At the PBEsol level, the (101̄1) surface plane of ZnIr₂Sn₂ (P3̄m1) (slab thickness = 12.4 Å) shows a γ_surf of 1.20 J/m^2. According to r²SCAN, the (100) surface plane of Fe₄Co₅ (I4/mmm) (slab thickness = 8.4 Å) has a γ_surf of 2.75 J/m^2. According to TM, the (101̄0) surface plane of YPtNi (P6̄2m) (slab thickness = 17.6 Å) (remark: doubtful: it includes the strain energy of another functional's geometry) has a γ_surf of 1.96 J/m^2. At the MACE-MPA-0 (machine-learned potential) level, the (101̄0) surface plane of Y₃CoAl₃Sn₂ (P6̄2m) (slab thickness = 6.2 Å) shows a γ_surf of 0.97 J/m^2.